r2SCAN+rVV10 predicts that Immm Ti3B4(001) on P63/mmc NiSb(10-10) has an ideal work of separation (W_sep) of 2.33 J/m2, a smallest cross-interface atomic separation of 2.55 Å and a work function of Ti₃B₄ minus that of NiSb of -0.955 eV.
r2SCAN+rVV10 with HSE06 band edges gives Fm-3m BaF2(111) on R-3 BaSnF6(11-20) a valence band offset Ev(BaF₂) − Ev(BaSnF₆) of 1.50 eV and a conduction band offset Ec(BaF₂) − Ec(BaSnF₆) of 2.58 eV.